Simulation summary

rev-vdW-DF2 gives HCO on ruthenium(0001) with a chd precoverage of 1.3 per nm² (1.59 nm² cell, chd: 1,3-cyclohexadiene) (remark: an adsorbed state may be short-lived; the search may have missed a lower arrangement of the layer) a shortest C–Ru bond length between adsorbate and surface of 1.98 Å, a shortest O–Ru bond length between adsorbate and surface of 2.14 Å, a length of the C–H bond in the adsorbed state of 1.11 Å and a length of the C–O bond in the adsorbed state of 1.28 Å.